First-principles data

## Sr2MgF6 (space group I4/mmm, No. 139)
r2SCAN meta-GGA results
nearest neighbours (Mg–F): 1.93 Å
nearest neighbours (Sr–F): 2.44 Å

## Nd2MgSnO6 (space group P21/c, No. 14)
r2SCAN meta-GGA results
nearest neighbours (Sn–O): 2.06 Å
nearest neighbours (Mg–O): 2.08 Å
nearest neighbours (Nd–O): 2.35 Å

## V4AlC3 MAX phase (space group P63/mmc)
r2SCAN meta-GGA results
nearest neighbours (V–C): 1.98 Å
nearest neighbours (V–Al): 2.74 Å

## CaCu2O4 (space group Pmna, No. 53)
r2SCAN meta-GGA results
nearest neighbours (Cu–O): 1.82 Å
nearest neighbours (Ca–O): 2.42 Å

## Tl2TeCl6 (space group Fm-3m, No. 225)
r2SCAN+rVV10 results
nearest neighbours (Te–Cl): 2.54 Å
nearest neighbours (Tl–Cl): 3.54 Å

## 3R-Ta2CS2
r2SCAN+rVV10 results
nearest neighbours (Ta–C): 2.23 Å
nearest neighbours (Ta–S): 2.48 Å

## orthorhombic NiGe (space group Pnma, No. 62)
r2SCAN meta-GGA results
nearest neighbours (Ni–Ge): 2.32 Å

## Cd2Mn3O8 (space group C2/m)
r2SCAN+U results
nearest neighbours (Mn–O): 1.86 Å
nearest neighbours (Cd–O): 2.21 Å

## BaAgGaF6 (space group P312, No. 149)
r2SCAN meta-GGA results
nearest neighbours (Ga–F): 1.90 Å
nearest neighbours (Ag–F): 2.42 Å
nearest neighbours (Ba–F): 2.62 Å

## LiSmCu2P2 (space group P-3m1, No. 164)
r2SCAN meta-GGA results
nearest neighbours (Cu–P): 2.35 Å
nearest neighbours (Li–Cu): 2.55 Å
nearest neighbours (Sm–P): 2.92 Å

## CuSe2O5 (space group C2/c, No. 15)
r2SCAN+rVV10 results
nearest neighbours (Se–O): 1.67 Å
nearest neighbours (Cu–O): 1.93 Å

## Cs2NaYCl6 (space group Fm-3m)
r2SCAN+rVV10 results
nearest neighbours (Y–Cl): 2.62 Å
nearest neighbours (Na–Cl): 2.70 Å
nearest neighbours (Cs–Cl): 3.76 Å

## AcBr3 (space group P63/m, No. 176)
r2SCAN+rVV10 results
nearest neighbours (Ac–Br): 3.20 Å

## In7Te10 (space group R32)
r2SCAN+rVV10 results
nearest neighbours (In–Te): 2.74 Å
nearest neighbours (In–In): 2.78 Å

## Mg2TeS (space group I-42d, No. 122)
r2SCAN+rVV10 results
nearest neighbours (Mg–S): 2.47 Å
nearest neighbours (Mg–Te): 2.77 Å

## Ag2SiS3 (space group Cmc21)
r2SCAN meta-GGA results
nearest neighbours (Si–S): 2.08 Å
nearest neighbours (Ag–S): 2.51 Å

## AgInTe2 (space group P-4m2)
r2SCAN+rVV10 results
nearest neighbours (Ag–Te): 2.76 Å
nearest neighbours (In–Te): 2.82 Å

## α-Mg3As2
r2SCAN meta-GGA results
nearest neighbours (Mg–As): 2.61 Å

## GaNbO4 (space group C2/m, No. 12)
r2SCAN meta-GGA results
nearest neighbours (Nb–O): 1.80 Å
nearest neighbours (Ga–O): 1.89 Å

## CaInMo2O8 (space group I-4, No. 82)
r2SCAN+U results
nearest neighbours (Mo–O): 1.78 Å
nearest neighbours (In–O): 2.21 Å
nearest neighbours (Ca–O): 2.35 Å

## CuCo2F9 (space group C2, No. 5)
r2SCAN+U results
nearest neighbours (Co–F): 1.83 Å
nearest neighbours (Cu–F): 1.87 Å

## SrV2O2F8 (space group C2/m)
r2SCAN+rVV10 results
nearest neighbours (V–O): 1.55 Å
nearest neighbours (V–F): 1.80 Å
nearest neighbours (Sr–F): 2.48 Å

## Cu2HgGeTeSe3 (space group Cm, No. 8)
r2SCAN+rVV10 results
nearest neighbours (Cu–Se): 2.39 Å
nearest neighbours (Ge–Se): 2.41 Å
nearest neighbours (Cu–Te): 2.54 Å
nearest neighbours (Hg–Se): 2.68 Å

## 2H-LiNbS2 (space group P63/mmc, No. 194)
r2SCAN meta-GGA results
nearest neighbours (Nb–S): 2.50 Å
nearest neighbours (Li–S): 2.55 Å

## Dy3CuSiS7 (space group P63, No. 173)
r2SCAN meta-GGA results
nearest neighbours (Si–S): 2.10 Å
nearest neighbours (Cu–S): 2.22 Å
nearest neighbours (Dy–S): 2.75 Å

## InSiTe3 (space group C2/m)
r2SCAN+rVV10 results
nearest neighbours (Si–Si): 2.31 Å
nearest neighbours (Si–Te): 2.51 Å
nearest neighbours (In–Te): 3.00 Å

## Mg2ZnO3 (space group Cmc21)
r2SCAN meta-GGA results
nearest neighbours (Mg–O): 1.96 Å
nearest neighbours (Zn–O): 1.97 Å

## ScInSe3 (space group Cmc21)
r2SCAN+rVV10 results
nearest neighbours (In–Se): 2.59 Å
nearest neighbours (Sc–Se): 2.65 Å

## Pb2Bi2Te5 (space group P-3m1, No. 164)
r2SCAN+rVV10 results
nearest neighbours (Pb–Te): 3.02 Å
nearest neighbours (Bi–Te): 3.07 Å

## ZnMnAl4Se8 (space group P-4, No. 81)
r2SCAN+rVV10 results
nearest neighbours (Al–Se): 2.40 Å
nearest neighbours (Zn–Se): 2.47 Å
nearest neighbours (Mn–Se): 2.52 Å

## La3GeSe6 (space group Cmc21, No. 36)
r2SCAN+rVV10 results
nearest neighbours (Ge–Se): 2.46 Å
nearest neighbours (La–Se): 2.92 Å

## Zn4P6N12Te (space group I-43m, No. 217)
r2SCAN meta-GGA results
nearest neighbours (P–N): 1.63 Å
nearest neighbours (Zn–N): 2.02 Å
nearest neighbours (Zn–Te): 2.59 Å